Computed values

* BaGaGeH (P3m1): r2SCAN shifted to the HSE06 gap refractive index at 589 nm (across c) 4.39, refractive index at 589 nm (along c) 3.87
* KCmCl4 (P-1): r2SCAN+rVV10 shifted to the HSE06 gap refractive index at 589 nm (at 26° from b) 1.73, refractive index at 589 nm (at 35° from a) 1.75, refractive index at 589 nm (along c) 1.77
* Pr2Mn2O3Se2 (No. 139): r2SCAN shifted to the HSE06 gap refractive index at 589 nm (across c) 2.53, refractive index at 589 nm (along c) 2.40
* Tl2FeCl2F2 (C2/m): r2SCAN+U+rVV10 shifted to the HSE06 gap refractive index at 589 nm (nearly perpendicular to the ab plane) 2.02, refractive index at 589 nm (along b) 2.06, refractive index at 589 nm (at 6° from a) 2.07
* RbSbCl2F2 (P2/c): r2SCAN+rVV10 shifted to the HSE06 gap refractive index at 589 nm (along b) 1.69, refractive index at 589 nm (at 48° from a) 1.79, refractive index at 589 nm (at 32° from c) 2.01
* AgScTe2 (R-3m): r2SCAN+rVV10 shifted to the HSE06 gap refractive index at 589 nm (across c) 4.49, refractive index at 589 nm (along c) 4.04
* Rb3Pm2SmO6 (No. 12): r2SCAN shifted to the HSE06 gap refractive index at 589 nm (perpendicular to the ab plane) 1.83, refractive index at 589 nm (along a) 1.91, refractive index at 589 nm (along b) 1.91
* Tl2MnScO6 (No. 1): r2SCAN shifted to the HSE06 gap refractive index at 589 nm (at 67° from b) 2.28, refractive index at 589 nm (at 21° from c) 2.44, refractive index at 589 nm (at 20° from a) 2.58
* C10H18BrNO4S (P21): r2SCAN+rVV10 shifted to the HSE06 gap refractive index at 589 nm (at 43° from c) 1.63, refractive index at 589 nm (at 29° from a) 1.66, refractive index at 589 nm (along b) 1.67
* Ba3Pa2As2O5 (I4/mmm): r2SCAN shifted to the HSE06 gap+SOC refractive index at 589 nm (across c) 2.74, refractive index at 589 nm (along c) 3.14
* Fr2LiCoF6 (No. 12): r2SCAN+U shifted to the HSE06 gap refractive index at 589 nm (at 28° from c) 1.59, refractive index at 589 nm (along b) 1.60, refractive index at 589 nm (at 47° from a) 1.62
* Ag2BiScS4 (No. 10): r2SCAN shifted to the HSE06 gap refractive index at 589 nm (at 10° from a) 3.38, refractive index at 589 nm (along b) 3.76, refractive index at 589 nm (at 10° from c) 3.94
* C13H15NO (No. 2): r2SCAN+rVV10 shifted to the HSE06 gap refractive index at 589 nm (at 26° from c) 1.57, refractive index at 589 nm (at 15° from a) 1.82, refractive index at 589 nm (at 51° from b) 1.97
* C6H14Cl2Na2O9S2 (C2/c): r2SCAN+rVV10 shifted to the HSE06 gap refractive index at 589 nm (at 14° from a) 1.55, refractive index at 589 nm (along b) 1.56, refractive index at 589 nm (at 27° from c) 1.62
* HgZnI2 (No. 67): r2SCAN+rVV10 shifted to the HSE06 gap refractive index at 589 nm (along a) 2.37, refractive index at 589 nm (along b) 2.32, refractive index at 589 nm (along c) 2.31
* Fr2Li2GeO4 (No. 2): r2SCAN shifted to the HSE06 gap refractive index at 589 nm (at 34° from b) 1.78, refractive index at 589 nm (at 45° from a) 1.79, refractive index at 589 nm (at 39° from c) 1.80
* Ga3O3N (No. 6): r2SCAN shifted to the HSE06 gap refractive index at 589 nm (along a) 1.90, refractive index at 589 nm (perpendicular to the ab plane) 1.92, refractive index at 589 nm (along b) 1.93
* Ba3Sn2O7 (No. 139): r2SCAN shifted to the HSE06 gap refractive index at 589 nm (across c) 2.00, refractive index at 589 nm (along c) 2.02
* Tl2Pb2USe6 (C2/m): r2SCAN+rVV10 shifted to the HSE06 gap refractive index at 589 nm (nearly perpendicular to the ab plane) 3.23, refractive index at 589 nm (at 7° from a) 3.47, refractive index at 589 nm (along b) 3.77
* Zr2Ni2AlBi (No. 122): r2SCAN shifted to the HSE06 gap refractive index at 589 nm (across c) 4.65, refractive index at 589 nm (along c) 4.89
* KLi2BiCl6 (No. 148): r2SCAN+rVV10 shifted to the HSE06 gap refractive index at 589 nm (across c) 1.85, refractive index at 589 nm (along c) 1.79
* NaZnCrCl6 (No. 163): r2SCAN+U shifted to the HSE06 gap refractive index at 589 nm (across c) 1.88, refractive index at 589 nm (along c) 1.84
* Cs7O2Br3 (No. 139): r2SCAN+rVV10 shifted to the HSE06 gap refractive index at 589 nm (across c) 1.72, refractive index at 589 nm (along c) 1.80
* SrLa2SnN4 (No. 63): r2SCAN shifted to the HSE06 gap refractive index at 589 nm (along a) 2.92, refractive index at 589 nm (along b) 2.85, refractive index at 589 nm (along c) 2.79